Calculated properties

SrZn2As2 [P-3m1] | an optimally tuned hybrid (PBE-based, with a spin-orbit correction) | theoretical difference between the minimum direct gap and the fundamental gap with the optimally tuned hybrid functional: 0.00 eV
YSc4O [Cmcm], (100) surface plane | r2SCAN | E_surf: 1.05 J m⁻²
InSiTe3 [P-31m] | r2SCAN+rVV10 | ΔE_f: -0.29 eV per atom
ordered BeGe0.5Si0.5N2 [I-4], (100) surface plane | r2SCAN+rVV10 | E_surf: 4.03 J m⁻²
In31MoTe16Se32 [Cm] | r2SCAN+rVV10 | theoretical E_g: 0.93 eV
wurtzite-stannite Cu2HgSiS4 | r2SCAN | high-frequency dielectric constant ε_∞ (r2SCAN): 8.06
Ti3Si [P42/n], (110) surface plane | the study of adsorption in HSE06 (starting from r2SCAN's structures) | hydrogen adsorption energy calculated with the HSE06 hybrid functional: -1.30 eV | nitrogen adsorption energy calculated with the HSE06 hybrid functional: -3.24 eV | HSE06 adsorption energy difference ΔE_H* − ΔE_N*: 1.94 eV
Ti4C3N [Pm-3m], (100) surface | RPBE (remark: on the Ti2CN side of (100), O next to Ti, H to C and Ti) | RPBE energy barrier for dissociative chemisorption of H2O(g): 0.21 eV | ΔE‡(H2O* dissociation, RPBE): 0.46 eV | H2O dissociation TS energy (RPBE): 0.21 eV
Sc3TlN [Pm-3m], (310) surface plane | r2SCAN+rVV10 | E_vac − E_F: 3.24 eV
Li2Mg2Ag5 [I4/mmm], (112) surface | r2SCAN | E_surf: 0.86 J m⁻²
Sc4NiRh3 [P4/mmm] | r2SCAN | total magnetic moment per atom: 0.00 μ_B/atom
Li2Zn2W2O9 [P-3c1] | r2SCAN | area fraction of {0001} facets in the Wulff shape: 41.1 %
Sc2GaP [Cmcm], neutral Ga vacancy, Ga-rich | r2SCAN | E_form: 2.07 eV
RbHg(NO3)Cl2 [P63/mmc] | r2SCAN+rVV10 | ΔE_f: -1.01 eV per atom
Ca4ZnO5 [R-3m], (10-17) surface | r2SCAN+rVV10 | E_surf: 1.03 J m⁻²
VAl [Cmmm], no spin | r2SCAN | mean atomic volume: 14.0 Å³ per atom